## Y₅Si₃C [#193], DFT-r2SCAN optimised crystal structure
PBEsol + Boltzmann transport with a constant mean free path results
remark: the same calculation in r2SCAN missed its lab check; so anisotropic that a polycrystal's value can lie far from the mean
single-band carrier concentration at 295 K from the absolute value of the mean R_H: 3.34 ×10²² cm⁻³
carrier Hall mobility normalised to a mean free path of 1 nm at 295 K: 0.691 cm² V⁻¹ s⁻¹

## amorphous InGaZnO₄ quenched at 3 K/ps, O atom (bonded to 1 In and 2 Ga at 1.85 to 2.10 Å), quenched structure 5, no defects
r²SCAN with semicore states results
remark: such values missed their lab check; a learned potential made the glass
¹⁷O quadrupolar coupling constant C_Q: 3.13 MHz

## C [#227], substitutional Ir impurity (IrC)
r²SCAN with HSE06 band edges results
remark: such peaks were too low in GaN
luminescence peak if a centre of charge 0 captures a hole radiatively: 3.02 eV

## a-SiO₂ with a surface OH coverage of 4.1 per nm², reaction O-H* + ZrCl4 → O-ZrCl3* + HCl at a full inhibitor layer of (dimethylamino)trimethylsilane (bound by SiMe3(NMe2) + H* → SiC3H9* + C2H7N; 2.8 per nm²), less one molecule per cell,, 1.45 nm² supercell, gas pressure 10 Pa
transition-state theory on optB88-vdW//r²SCAN+rVV10 results
remark: not checked against measurements; one patch of a glass that a learned potential made; the slab has a lower form; with estimated vibrations
log10 of the net turnover frequency in s⁻¹ at 150 °C, neglecting competing reactions: 4.0
log10 of the net turnover frequency in s⁻¹ at 250 °C, neglecting competing reactions: 3.5
log10 of the net turnover frequency in s⁻¹ at 350 °C, neglecting competing reactions: 3.0

## AlRu [#221], Co dissolved, rich limits from the elemental reference phases or the onset of spontaneous vacancy formation, neglecting secondary compound phases
optB86b-vdW on r²SCAN geometries results
remark: the same calculation in r2SCAN missed its lab check; this route is in doubt
activation energy for Ru-vacancy-mediated diffusion at equilibrium under Ru-rich conditions, referenced to the most stable site: 3.85 eV
Q (V_Al mechanism, equilibrium, Ru-rich, from the most stable site): 6.03 eV
Q (V_Ru mechanism, equilibrium, Al-rich, from the most stable site): 2.59 eV
activation energy for Al-vacancy-mediated diffusion at equilibrium under Al-rich conditions, referenced to the most stable site: 9.80 eV

## Cl segregant at the Σ11 (113)[11̄0] STGB in fcc Cu, area per solute atom of 0.85 nm²
DFT (r2SCAN) results
remark: not checked against measurements
E(solute at its as-cleaved free-surface site) − E(solute on a substitutional site in bulk Cu): -3.84 eV

## solid AsCl3, molecular crystal, space group P212121, 4 formula units per primitive cell
r²SCAN+rVV10//rev-vdW-DF2 results
remark: the same calculation in rev-vdW-DF2 missed its lab check on differences between like compounds
static energy of sublimation ΔE_sub, phonons and molecular vibrations excluded: 59.6 kJ mol⁻¹
molar enthalpy of sublimation at T = 298 K: 54.7 kJ mol⁻¹

## monoclinic HfO₂, F–F complex (Fᵢ–F_O), charge 0, on the O site with 3 Hf at 2.04 to 2.14 Å, atom: F with 3 Hf at 2.19 to 2.32 Å, 1 F at 2.21 Å and 5 O at 2.37 to 2.60 Å, part of the defect
DFT (r2SCAN) results
ground-state Bader charge of F: -0.79 e